First-principles data

Within r2SCAN+SOC, Ta3Ru3AgAl (space group #25) is found to have an E_form of -0.07 eV/atom.
MgPbSSe (space group R3m) was studied in PET-OMAD-S (machine-learned potential), where its E_form equals -0.92 eV/atom.
ordered CsBaP0.5As0.5 (space group #99) was studied in MACE-MPA-0 (machine-learned potential), where its E_form equals -0.70 eV/atom.
Tl3NbP2Cl2 (space group #42) was studied in SevenNet-0 (machine-learned potential) (remark: doubtful: it includes the strain energy of another functional's geometry), where its E_form equals -0.42 eV/atom.
PdGe (space group #194) was studied in DFT-PBEsol, where its E_form equals -0.40 eV/atom.
Within rMS-RPBEl, OsS2Br12 (space group #12) (remark: doubtful: it includes the strain energy of another functional's geometry) is found to have an E_form of 0.10 eV/atom.
Tl2BaPtO4 (space group #119) was studied in DFT-PBEsol (remark: doubtful: a missing or small moment may come from starting with too little spin, or none), where its E_form equals -1.07 eV/atom.
Ti2VPt (space group Ama2) was studied in MACE-MPA-0 (machine-learned potential), where its E_form equals -0.59 eV/atom.
Within vdW-DF, PtSnSe3 (space group C2/m) (remark: doubtful: it includes the strain energy of another functional's geometry) is found to have an E_form of -0.20 eV/atom.
Cr2Ga2Se5 (space group #164) was studied in DFT-HSE06 (remark: doubtful: it includes the strain energy of another functional's geometry), where its E_form equals -0.69 eV/atom.
Within DFT-r2SCAN, Ta3Co3Al2 (space group #155) is found to have an E_form of -0.10 eV/atom.
GeP2 (space group Pa-3) was studied in SevenNet-0 (machine-learned potential), where its E_form equals -0.03 eV/atom.
Hf2S (space group #194) was studied in RPA@r2SCAN, where its E_form equals -1.18 eV/atom.
Within OFR2, Hf2TaMoGe2 (space group #26) (remark: doubtful: it includes the strain energy of another functional's geometry) is found to have an E_form of -0.63 eV/atom.
Hf2Zr2CN3 (space group #166) was studied in DFT-PBEsol, where its E_form equals -1.73 eV/atom.
Within DFT-HSE06, ordered Si0.5Ge0.5 (space group #95) is found to have an E_form of 0.01 eV/atom.